First-principles data

Hf4AlC3 in P63/mmc / r²SCAN / relative change in cell parameter a (%) for a relative volume change of 1%: 0.31 / per cent change in c-axis length for a unit-cell volume change of 1 per cent: 0.38
Ag2MgSnS4 in I-4 / r²SCAN / relative change in cell parameter a (%) for a relative volume change of 1%: 0.33 / per cent change in c-axis length for a unit-cell volume change of 1 per cent: 0.35
trigonal Ti2MnSr3O9 in No. 164 / r2SCAN+U / relative change in cell parameter a (%) for a relative volume change of 1%: 0.33 / per cent change in c-axis length for a unit-cell volume change of 1 per cent: 0.33
MnP-type nickel monosilicide in No. 62 / r²SCAN / relative change in cell parameter a (%) for a relative volume change of 1%: 0.36 / percent change in lattice parameter b per 1% change in volume: 0.17 / per cent change in c-axis length for a unit-cell volume change of 1 per cent: 0.48
trigonal Al3Pt2 in No. 164 / r²SCAN / relative change in cell parameter a (%) for a relative volume change of 1%: 0.35 / per cent change in c-axis length for a unit-cell volume change of 1 per cent: 0.31
CaMg2N2 in P-3m1 / r²SCAN / relative change in cell parameter a (%) for a relative volume change of 1%: 0.29 / per cent change in c-axis length for a unit-cell volume change of 1 per cent: 0.41
monoclinic MoSr3O6 in No. 14 / r²SCAN / relative change in cell parameter a (%) for a relative volume change of 1%: 0.32 / percent change in lattice parameter b per 1% change in volume: 0.30 / per cent change in c-axis length for a unit-cell volume change of 1 per cent: 0.33
orthorhombic MoSr2O4 in No. 71 / r2SCAN+U / relative change in cell parameter a (%) for a relative volume change of 1%: 0.28 / percent change in lattice parameter b per 1% change in volume: 0.40 / per cent change in c-axis length for a unit-cell volume change of 1 per cent: 0.32